Computed values

We ran PET-MAD-S 1.6 (machine-learned potential) on Li4CuNI2 (Immm) and found that its formation enthalpy is -0.92 eV per atom.
We ran optB88-vdW on RbYTe2 (No. 160) (remark: doubtful: it includes the strain energy of another functional's geometry) and found that its formation enthalpy is -1.48 eV per atom.
We ran r2SCAN+D4 on LaLu3S4F4 (Imm2) (remark: doubtful: it includes the strain energy of another functional's geometry) and found that its formation enthalpy is -3.27 eV per atom.
We ran r2SCAN+rVV10 on HfNi2Cu (No. 119) and found that its formation enthalpy is -0.35 eV per atom.
When sodium thioarsenate (No. 217) is calculated with DFT-PBEsol, the formation enthalpy is -0.78 eV per atom.
We ran vdW-DF2 on Hf4ZnC2S (P-6m2) (remark: doubtful: it includes the strain energy of another functional's geometry) and found that its formation enthalpy is -0.95 eV per atom.
When CuBO2 (I-42d) is calculated with DFT-PBEsol, the formation enthalpy is -1.55 eV per atom.
We ran DFT (r2SCAN) on LaAl2Si2 (P-3m1) and found that its formation enthalpy is -0.46 eV per atom.
When Y3GeTe2 (P-3m1) is calculated with hybrid DFT (HSE06) (remark: doubtful: it includes the strain energy of another functional's geometry), the formation enthalpy is -1.47 eV per atom.
When PbMg3Se2Te2 (No. 38) is calculated with DFT (r2SCAN), the formation enthalpy is -1.02 eV per atom.
We ran hybrid DFT (HSE06) on Na2CaZnF6 (No. 225) and found that its formation enthalpy is -2.98 eV per atom.
When WNiCuAl (No. 216) is calculated with hybrid DFT (HSE06) (remark: doubtful: it includes the strain energy of another functional's geometry), the formation enthalpy is 0.16 eV per atom.